First-principles data

[r2SCAN] reduced-density amorphous InGaZnO₄ (ρ = 4.75 g cm⁻³), In atom (neighbours O at 2.07, 2.09, 2.15, 2.16 and 2.25 Å; nearest metal Ga at 2.98 Å; 2.73 Å from the defect) at an O vacancy holding two H (charge +1; as two H on metals; the missing O was bonded to 1 In and 3 Zn; nearest metals Zn at 1.8 Å, In at 2.0 Å, Zn at 2.1 Å, Zn at 3.0 Å and Zn at 3.1 Å) (remark: a learned potential made the glass; the structure isn't a minimum in HSE06; this method's Ga and In couplings were 30 to 70% too small in two measured radicals; the isotropic part lacks core polarization; this form is never the stable one in HSE06): isotropic ¹¹⁵In hyperfine coupling = -40.2 MHz, principal ¹¹⁵In hyperfine value (smallest in size) = -38.4 MHz, principal ¹¹⁵In hyperfine value (middle in size) = -40.6 MHz, principal ¹¹⁵In hyperfine value (largest in size) = -41.6 MHz
[r2SCAN] amorphous oxide of In and Ga in the atomic ratio 1:1, In atom (neighbours O at 2.11, 2.19, 2.21, 2.24, 2.28, 2.50 and 2.53 Å; nearest metal In at 3.10 Å; 5.0 Å from the defect) at an O vacancy holding two H (charge +1; as H2; the missing O was bonded to 1 In and 2 Ga; nearest metals Ga at 1.8 Å, In at 2.1 Å, Ga at 3.0 Å, Ga at 3.0 Å and Ga at 3.2 Å) (remark: not checked against measurements; a learned potential made the glass; it may ionize in a larger cell; this method's Ga and In couplings were 30 to 70% too small in two measured radicals; the isotropic part lacks core polarization; this form is never the stable one in HSE06): isotropic ¹¹⁵In hyperfine coupling = 199 MHz, principal ¹¹⁵In hyperfine value (smallest in size) = 198 MHz, principal ¹¹⁵In hyperfine value (middle in size) = 198 MHz, principal ¹¹⁵In hyperfine value (largest in size) = 203 MHz
[LAK on r²SCAN geometries] amorphous In-Ga-Zn oxide (In:Ga:Zn = 3:1:1), In atom (neighbours O at 2.06, 2.09, 2.29 and 2.30 Å; H at 1.79 Å; nearest metal Zn at 3.14 Å; 1.79 Å from the defect) at an O vacancy holding one H (charge 0; as H on metal; the missing O was bonded to 4 In; nearest metals In at 2.1 Å, In at 2.1 Å, In at 2.6 Å, In at 2.6 Å and In at 2.9 Å) (remark: not checked against measurements; a learned potential made the glass; it may ionize in a larger cell; the isotropic part lacks core polarization; this form is never the stable one in HSE06): isotropic ¹¹⁵In hyperfine coupling = 456 MHz, principal ¹¹⁵In hyperfine value (smallest in size) = 440 MHz, principal ¹¹⁵In hyperfine value (middle in size) = 441 MHz, principal ¹¹⁵In hyperfine value (largest in size) = 488 MHz
[HSE06 on r²SCAN geometries] amorphous mixed oxide of indium, gallium and zinc in the atomic proportions 2:1:1, In atom (neighbours O at 2.12, 2.13, 2.21, 2.25, 2.25 and 2.35 Å; nearest metal Zn at 2.87 Å; 4.93 Å from the defect) at an O vacancy (charge +1; the missing O was bonded to 1 In, 1 Ga and 1 Zn; nearest metals Ga at 1.8 Å, In at 2.3 Å, Zn at 2.6 Å, Ga at 3.4 Å and Zn at 3.5 Å) (remark: not checked against measurements; a learned potential made the glass; it may ionize in a larger cell; this method's Ga and In couplings were 30 to 70% too small in two measured radicals; the isotropic part lacks core polarization; this form is never the stable one in HSE06): isotropic ¹¹⁵In hyperfine coupling = 112 MHz, principal ¹¹⁵In hyperfine value (smallest in size) = 109 MHz, principal ¹¹⁵In hyperfine value (middle in size) = 110 MHz, principal ¹¹⁵In hyperfine value (largest in size) = 118 MHz
[r2SCAN] amorphous In-Ga-Zn oxide (In:Ga:Zn = 4:2:3), In atom (neighbours O at 2.11, 2.16, 2.18 and 2.28 Å; nearest metal In at 3.16 Å; 3.2 Å from the defect) with the most spin in its sphere at an O vacancy (charge +1; the missing O was bonded to 2 In and 2 Zn; nearest metals In at 2.0 Å, Zn at 2.2 Å, Zn at 2.6 Å, In at 3.2 Å and In at 3.5 Å) (remark: not checked against measurements; a learned potential made the glass; it may ionize in a larger cell; this method's Ga and In couplings were 30 to 70% too small in two measured radicals; the isotropic part lacks core polarization; this form is never the stable one in HSE06): isotropic ¹¹⁵In hyperfine coupling = 3645 MHz, principal ¹¹⁵In hyperfine value (smallest in size) = 3608 MHz, principal ¹¹⁵In hyperfine value (middle in size) = 3617 MHz, principal ¹¹⁵In hyperfine value (largest in size) = 3711 MHz
[LAK on r²SCAN geometries] amorphous mixed oxide of indium, gallium and zinc in the atomic proportions 5:1:6, metal with the most spin at an O vacancy (charge +1) (remark: not checked against measurements; a learned potential made the glass; the isotropic part lacks core polarization; such forms are almost never the stable ones; most sites may ionize in a larger cell): isotropic ¹¹⁵In hyperfine coupling (mean over 10 sites where that is In) = 2827 MHz, isotropic ¹¹⁵In hyperfine coupling (lowest of 10 sites where that is In) = 1300 MHz, isotropic ¹¹⁵In hyperfine coupling (highest of 10 sites where that is In) = 4748 MHz, scatter (1σ) of the isotropic ¹¹⁵In hyperfine coupling (over 10 sites where that is In) = 1082 MHz, isotropic ¹¹⁵In hyperfine coupling (mean over the 3 sites where it's bonded to 3 O) = 3927 MHz, isotropic ¹¹⁵In hyperfine coupling (mean over the 6 sites where it's bonded to 4 O) = 2259 MHz
[r2SCAN] amorphous In-Zn oxide (In:Zn = 2:1), In atom (neighbours O at 2.02, 2.06, 2.07 and 2.09 Å; nearest metal Zn at 3.16 Å; 2.63 Å from the defect) at an O vacancy (charge +1; the missing O was bonded to 2 In and 2 Zn; nearest metals In at 1.8 Å, Zn at 2.3 Å, Zn at 2.6 Å, In at 2.6 Å and Zn at 3.3 Å) (remark: not checked against measurements; a learned potential made the glass; it may ionize in a larger cell; this method's Ga and In couplings were 30 to 70% too small in two measured radicals; the isotropic part lacks core polarization; this form is never the stable one in HSE06): isotropic ¹¹⁵In hyperfine coupling = -21.3 MHz, principal ¹¹⁵In hyperfine value (smallest in size) = -19.4 MHz, principal ¹¹⁵In hyperfine value (middle in size) = -20.8 MHz, principal ¹¹⁵In hyperfine value (largest in size) = -23.6 MHz
[r2SCAN] amorphous oxide of In and Zn in the atomic ratio 5:1, In atom (neighbours O at 2.04, 2.06 and 2.07 Å; nearest metal Zn at 3.09 Å; 1.73 Å from the defect) with the most spin in its sphere at an O vacancy (charge +1; the missing O was bonded to 1 In and 2 Zn; nearest metals In at 1.7 Å, Zn at 2.1 Å, Zn at 2.7 Å, In at 3.6 Å and In at 3.6 Å) (remark: not checked against measurements; a learned potential made the glass; this method's Ga and In couplings were 30 to 70% too small in two measured radicals; the isotropic part lacks core polarization; this form is never the stable one in HSE06): isotropic ¹¹⁵In hyperfine coupling = 3352 MHz, principal ¹¹⁵In hyperfine value (smallest in size) = 3247 MHz, principal ¹¹⁵In hyperfine value (middle in size) = 3249 MHz, principal ¹¹⁵In hyperfine value (largest in size) = 3560 MHz